| Compound | Symmetry | System | Method | Total-energy difference E − E_R3m [meV per atom] |
|---|---|---|---|---|
| 4H-SiC | P63mc | started as P63mc (form 1) | DFT (PBE) | -0.13 |